| formula | symmetry | system | functional | remark | result |
|---|---|---|---|---|---|
| zinc-blende SiC | - | O_C-O_C pair, 3C polytype, charge +2, Cs symmetry, atom: the defect's O with the longer distance to its nearest Si, with 3 Si as neighbours | r²SCAN | - | largest eigenvalue of the on-site force-constant matrix (all other atoms held fixed) 13.6 eV/Å²; middle eigenvalue of the on-site force-constant matrix with all other atoms held fixed 13.0 eV/Å²; self-force constant along the softest principal axis with the rest of the lattice frozen 10.1 eV/Å² |
| zincite (ZnO) | - | Li_i center, charge +1, C3v symmetry, atom: the defect's Li, with 3 O and 6 Zn as neighbours | r²SCAN | - | largest eigenvalue of the on-site force-constant matrix (all other atoms held fixed) 6.47 eV/Å²; middle eigenvalue of the on-site force-constant matrix with all other atoms held fixed 6.23 eV/Å²; self-force constant along the softest principal axis with the rest of the lattice frozen 4.07 eV/Å² |
| rutile GeO2 | P42/mnm, no. 136 | Al_Ge-Si_Ge pair, charge -1, C2v symmetry, atom: the defect's Al, with 6 O as neighbours | r²SCAN | - | largest eigenvalue of the on-site force-constant matrix (all other atoms held fixed) 25.6 eV/Å²; middle eigenvalue of the on-site force-constant matrix with all other atoms held fixed 17.1 eV/Å²; self-force constant along the softest principal axis with the rest of the lattice frozen 16.4 eV/Å² |
| rutile TiO2 | P42/mnm | vacancy of Ti next to interstitial H, charge -3, Cs symmetry, atom: the defect's H, with 1 O as neighbours | r²SCAN | the perfect host has unstable modes in r2SCAN | largest eigenvalue of the on-site force-constant matrix (all other atoms held fixed) 45.4 eV/Å²; middle eigenvalue of the on-site force-constant matrix with all other atoms held fixed 3.34 eV/Å²; self-force constant along the softest principal axis with the rest of the lattice frozen 0.50 eV/Å²; harmonic zero-point energy difference (H minus D) 84 meV |
| cubic InP | F-43m, no. 216 | P_In-P_In pair, charge -2, C1 symmetry, atom: one of the defect's two P, with 3 P as neighbours | r²SCAN | further local modes may be missing | largest eigenvalue of the on-site force-constant matrix (all other atoms held fixed) 16.7 eV/Å²; middle eigenvalue of the on-site force-constant matrix with all other atoms held fixed 14.9 eV/Å²; self-force constant along the softest principal axis with the rest of the lattice frozen 7.34 eV/Å² |
| zircon-type ZrSiO4 | - | N_O-P_Si pair, charge 0, Cs symmetry, atom: the defect's P, with 1 N and 3 O as neighbours | r²SCAN | - | largest eigenvalue of the on-site force-constant matrix (all other atoms held fixed) 69.2 eV/Å²; middle eigenvalue of the on-site force-constant matrix with all other atoms held fixed 52.8 eV/Å²; self-force constant along the softest principal axis with the rest of the lattice frozen 45.9 eV/Å² |
| Si-I | - | S_Si-Te_Si pair, charge 0, C3v symmetry, atom: the defect's S, with 3 Si as neighbours | r²SCAN | a nearby empty level may soften the modes too much | largest eigenvalue of the on-site force-constant matrix (all other atoms held fixed) 8.63 eV/Å²; middle eigenvalue of the on-site force-constant matrix with all other atoms held fixed 8.47 eV/Å²; self-force constant along the softest principal axis with the rest of the lattice frozen 3.84 eV/Å² |
| bixbyite In2O3 | - | N_O-Ti_In pair, charge +2, C1 symmetry, atom: the defect's N, with 1 O, 1 Ti and 2 In as neighbours | r²SCAN | - | largest eigenvalue of the on-site force-constant matrix (all other atoms held fixed) 21.5 eV/Å²; middle eigenvalue of the on-site force-constant matrix with all other atoms held fixed 14.2 eV/Å²; self-force constant along the softest principal axis with the rest of the lattice frozen 6.84 eV/Å² |
| monoclinic Ga2O3 | - | Li_Ga-N_O pair, charge +1, at a 3-fold site of O and a 4-fold site of Ga, C1 symmetry, atom: the defect's N, with 1 O, 1 Ga and 1 Li as neighbours | r²SCAN | - | largest eigenvalue of the on-site force-constant matrix (all other atoms held fixed) 50.9 eV/Å²; middle eigenvalue of the on-site force-constant matrix with all other atoms held fixed 6.57 eV/Å²; self-force constant along the softest principal axis with the rest of the lattice frozen 3.28 eV/Å² |
| cubic BN | - | C_B-O_N pair, charge -1, Cs symmetry, atom: the defect's C, with 2 N and 1 B as neighbours | r²SCAN | - | largest eigenvalue of the on-site force-constant matrix (all other atoms held fixed) 49.7 eV/Å²; middle eigenvalue of the on-site force-constant matrix with all other atoms held fixed 46.4 eV/Å²; self-force constant along the softest principal axis with the rest of the lattice frozen 19.1 eV/Å² |
| HfO2 | Pca21 | Si on Hf's site next to interstitial O, charge 0, C1 symmetry, atom: the defect's Si, with 6 O as neighbours | r²SCAN | the structure may be metastable in r2SCAN | largest eigenvalue of the on-site force-constant matrix (all other atoms held fixed) 37.3 eV/Å²; middle eigenvalue of the on-site force-constant matrix with all other atoms held fixed 21.4 eV/Å²; self-force constant along the softest principal axis with the rest of the lattice frozen 16.5 eV/Å² |
| zinc-blende GaSb | F-43m, no. 216 | Si_Sb center, charge -1, Td symmetry, atom: the defect's Si, with 4 Ga as neighbours | r²SCAN | - | largest eigenvalue of the on-site force-constant matrix (all other atoms held fixed) 10.6 eV/Å²; middle eigenvalue of the on-site force-constant matrix with all other atoms held fixed 10.6 eV/Å²; self-force constant along the softest principal axis with the rest of the lattice frozen 10.6 eV/Å² |
| w-AlN | - | C_N-S_N pair, charge 0, Cs symmetry, atom: the defect's C, with 4 Al as neighbours | r²SCAN | - | largest eigenvalue of the on-site force-constant matrix (all other atoms held fixed) 27.1 eV/Å²; middle eigenvalue of the on-site force-constant matrix with all other atoms held fixed 26.8 eV/Å²; self-force constant along the softest principal axis with the rest of the lattice frozen 22.8 eV/Å² |